| formula | case | method | remark | result |
|---|---|---|---|---|
| rutile modification of TiO2 | (111) film at +2% biaxial strain, space group C2 | DFT-PBEsol | not checked against measurements; functionals give different space groups | strain energy E_strain relative to the zero-stress cell 25.6 meV per formula unit; mean of the two in-plane principal stresses (tension taken as positive) 6.2 GPa |
| KNbO3 perovskite | (001) film at 0% biaxial strain, space group R3m | r²SCAN+rVV10 | not checked against measurements | strain energy E_strain relative to the zero-stress cell 0.1 meV per formula unit; mean of the two in-plane principal stresses (tension taken as positive) 0.0 GPa |
| BaZrO3 perovskite | (110) film at +2% biaxial strain, space group Ibam | DFT (LDA) | not checked against measurements | strain energy E_strain relative to the zero-stress cell 51.2 meV per formula unit; mean of the two in-plane principal stresses (tension taken as positive) 5.9 GPa |
| rutile TiO2 with 1 Mg for Ti and 1 O vacancy in 8 formula units | lowest arrangement found, (101) film clamped to the lattice of MoO2, space group P1 | r²SCAN+rVV10 | not checked against measurements; for one orientation of the dopants | strain energy E_strain relative to the zero-stress cell 73.3 meV per formula unit; mean of the two in-plane principal stresses (tension taken as positive) 8.8 GPa; in-plane lattice-mismatch strain via basal parameter a (negative if compressive) 5.43 %; in-plane strain ε∥ applied via c (> 0 for tension) -6.75 % |
| rutile modification of TiO2 | (110) film clamped to the lattice of WO2, space group Imma | DFT (LDA) | not checked against measurements | strain energy E_strain relative to the zero-stress cell 182.3 meV per formula unit; mean of the two in-plane principal stresses (tension taken as positive) -6.8 GPa; in-plane lattice-mismatch strain via basal parameter a (negative if compressive) 6.77 %; in-plane strain ε∥ applied via c (> 0 for tension) -5.62 % |
| rutile-type TiO2 with 1 Hf substituted for Ti per 8 formula units | (101) film clamped to the lattice of RuO2, space group P-1 | DFT (LDA) | not checked against measurements; for one orientation of the dopants | strain energy E_strain relative to the zero-stress cell 36.0 meV per formula unit; mean of the two in-plane principal stresses (tension taken as positive) -8.4 GPa; in-plane lattice-mismatch strain via basal parameter a (negative if compressive) -3.41 %; in-plane strain ε∥ applied via c (> 0 for tension) 4.12 % |
| Sr2TiO4 member of the Ruddlesden-Popper homologous series | (001) film clamped to the lattice of SrRuO3, space group I4/mmm | DFT-PBEsol | not checked against measurements | strain energy E_strain relative to the zero-stress cell 8.2 meV per formula unit; mean of the two in-plane principal stresses (tension taken as positive) 1.9 GPa; epitaxial strain (biaxial, positive if tensile) 0.72 % |
| rutile-type TiO2 with 1 Zr substituted for Ti per 8 formula units | (001) film at -2% biaxial strain, space group C2 | DFT (LDA) | not checked against measurements | strain energy E_strain relative to the zero-stress cell 29.2 meV per formula unit; mean of the two in-plane principal stresses (tension taken as positive) -7.5 GPa |
| Al/Ta co-substituted rutile TiO2 (1 Al and 1 Ta per 8 f.u., each replacing one Ti) | lowest arrangement found, (001) film at -2% biaxial strain, space group Cm | r²SCAN+rVV10 | not checked against measurements | strain energy E_strain relative to the zero-stress cell 30.9 meV per formula unit; mean of the two in-plane principal stresses (tension taken as positive) -8.3 GPa |
| oxygen-deficient Mg-doped rutile TiO2 (1 Ti-site Mg and 1 O vacancy in 8 f.u.) | lowest arrangement found, (110) film at +2% biaxial strain, space group P1 | DFT (LDA) | not checked against measurements; for one orientation of the dopants | strain energy E_strain relative to the zero-stress cell 34.0 meV per formula unit; mean of the two in-plane principal stresses (tension taken as positive) 7.8 GPa |
| CaZrO3 perovskite | (110) film at +2% biaxial strain, space group Pnma | DFT-PBEsol | not checked against measurements | strain energy E_strain relative to the zero-stress cell 22.7 meV per formula unit; mean of the two in-plane principal stresses (tension taken as positive) 3.3 GPa |
| rutile-type TiO2 with 1 Si substituted for Ti per 8 formula units | (110) film at 0% biaxial strain, space group C2/m | r²SCAN+rVV10 | not checked against measurements; for one orientation of the dopants | strain energy E_strain relative to the zero-stress cell 0.0 meV per formula unit; mean of the two in-plane principal stresses (tension taken as positive) 0.0 GPa |
| rutile modification of TiO2 | (100) film strained 50% of the way to the lattice of RhO2, space group Pnn2 | DFT-PBEsol | not checked against measurements | strain energy E_strain relative to the zero-stress cell 18.8 meV per formula unit; mean of the two in-plane principal stresses (tension taken as positive) 2.9 GPa; in-plane lattice-mismatch strain via basal parameter a (negative if compressive) -1.37 %; in-plane strain ε∥ applied via c (> 0 for tension) 2.39 % |
| SrTiO3 perovskite | (001) film clamped to the lattice of SrIrO3, space group Ima2 | r²SCAN+rVV10 | not checked against measurements | strain energy E_strain relative to the zero-stress cell 7.4 meV per formula unit; mean of the two in-plane principal stresses (tension taken as positive) 2.2 GPa; epitaxial strain (biaxial, positive if tensile) 0.94 % |
| perovskite SrTiO3 with 4 Sr replaced by Ca in a supercell of 8 formula units | one quasi-random cell, (001) film at -1% biaxial strain, space group Pm | DFT (LDA) | not checked against measurements; the perovskite cell's tilts and polarity may come from its cation order; for one orientation of the dopants | strain energy E_strain relative to the zero-stress cell 14.7 meV per formula unit |
| perovskite SrZrO3 | (001) film at +1% biaxial strain, space group Pnma | DFT (LDA) | not checked against measurements | strain energy E_strain relative to the zero-stress cell 12.8 meV per formula unit; mean of the two in-plane principal stresses (tension taken as positive) 3.0 GPa |
| CaTiO3 perovskite | (001) film at -3% biaxial strain, space group Pm | DFT-PBEsol | not checked against measurements | strain energy E_strain relative to the zero-stress cell 103.2 meV per formula unit; mean of the two in-plane principal stresses (tension taken as positive) -10.0 GPa |
| oxygen-deficient Al-doped rutile TiO2 (2 Ti-site Al and 1 O vacancy in 8 f.u.) | lowest arrangement found, (001) film at +2% biaxial strain, space group Cm | DFT-PBEsol | not checked against measurements | strain energy E_strain relative to the zero-stress cell 20.8 meV per formula unit; mean of the two in-plane principal stresses (tension taken as positive) 5.2 GPa |
| perovskite (SrTiO3)_4 containing 1 Sr-site La and 1 Ti-site Al | lowest arrangement found, (001) film clamped to the lattice of SrVO3, space group P2 | r²SCAN+rVV10 | not checked against measurements; for one orientation of the dopants | strain energy E_strain relative to the zero-stress cell 9.6 meV per formula unit; mean of the two in-plane principal stresses (tension taken as positive) -3.1 GPa; epitaxial strain (biaxial, positive if tensile) -1.21 % |
| rutile TiO2 with 2 Al for Ti and 1 O vacancy in 16 formula units | lowest arrangement found, (101) film at +2% biaxial strain, space group P1 | DFT-PBEsol | not checked against measurements; the rutile cell can't hold a distortion that may lower it; for one orientation of the dopants | strain energy E_strain relative to the zero-stress cell 22.5 meV per formula unit; mean of the two in-plane principal stresses (tension taken as positive) 5.6 GPa |
| perovskite SrSnO3 | (111) film at -2% biaxial strain, space group P21/c | DFT (LDA) | not checked against measurements | strain energy E_strain relative to the zero-stress cell 47.4 meV per formula unit; mean of the two in-plane principal stresses (tension taken as positive) -6.3 GPa |
| rutile modification of TiO2 | (001) film clamped to the lattice of SnO2, space group I-4 | DFT-PBEsol | not checked against measurements | strain energy E_strain relative to the zero-stress cell 75.1 meV per formula unit; mean of the two in-plane principal stresses (tension taken as positive) 8.4 GPa; epitaxial strain (biaxial, positive if tensile) 3.83 % |
| oxygen-deficient Al-doped rutile TiO2 (2 Ti-site Al and 1 O vacancy in 16 f.u.) | lowest arrangement found, (110) film clamped to the lattice of RuO2, space group Cm | DFT (LDA) | not checked against measurements; the rutile cell can't hold a distortion that may lower it; for one orientation of the dopants | strain energy E_strain relative to the zero-stress cell 92.2 meV per formula unit; mean of the two in-plane principal stresses (tension taken as positive) 6.3 GPa; in-plane lattice-mismatch strain via basal parameter a (negative if compressive) -2.33 %; in-plane strain ε∥ applied via c (> 0 for tension) 5.67 % |
| rock-salt MgO | (111) film at -1% biaxial strain, space group R-3m | DFT-PBEsol | not checked against measurements | strain energy E_strain relative to the zero-stress cell 4.7 meV per formula unit; mean of the two in-plane principal stresses (tension taken as positive) -4.1 GPa |